{"formula": "tetragonal beryllium copper tin telluride BeCu₂SnTe₄", "sg": "#82", "case": "-2.4% [100] uniaxial strain, lateral dimensions fixed", "xc": "r²SCAN", "strain energy Es [meV atom⁻¹]": 3.909, "σ_uniaxial (tensile > 0) [GPa]": -1.952}
{"formula": "trigonal Bi1 O6 Sb1 Sr1", "sg": "#149", "case": "+3% uniaxial deformation along [11-20]", "xc": "r²SCAN", "strain energy Es [meV atom⁻¹]": 6.006, "σ_uniaxial (tensile > 0) [GPa]": 4.315}
{"formula": "rhombohedral C2 Ca1 N4 Zn1", "sg": "#166", "case": "superlattice, 1/1 stacking", "xc": "OFR2", "electron effective mass [m_0]": 0.70}
{"formula": "hexagonal intermetallic YZrPt₄Al₂", "sg": "#187", "xc": "PET-OMat-S (machine-learned potential)", "volume [A^3/atom]": 18.2}
{"formula": "orthorhombic intermetallic Mo₃Al", "sg": "#63", "xc": "MS2", "density of states N(E) averaged over approximately EF ± 0.2 eV [states/eV per atom]": 0.899}
{"formula": "tetragonal intermetallic Ti₄IrAu", "sg": "#123", "case": "at the lattice parameters of Ti₄IrCu", "xc": "HSE06", "wavenumber of the lowest-lying optical phonon at the Brillouin zone centre (negative if imaginary) [cm-1]": 81.46}
{"formula": "LiRuF6", "sg": "P312", "xc": "HSE06", "remark": "without LO-TO splitting", "ω_max(Γ) [cm-1]": 675}
{"formula": "γ-InSe", "sg": "R3m", "case": "at 1.5 GPa", "xc": "PET-OMat-S+D3(BJ) (machine-learned potential)", "volume [A^3/atom]": 27.9}